DFT results

At the r²SCAN level, WRu7 (P-6m2) shows a mean Bader atomic volume of tungsten of 13.1 Å3 and a mean Bader atomic volume of ruthenium of 13.9 Å3.
According to r²SCAN+rVV10, AuICl2 (Pnma) has a mean Bader atomic volume of gold of 24.1 Å3, a mean Bader atomic volume of iodine of 35.8 Å3 and a mean Bader atomic volume of chlorine of 28.6 Å3.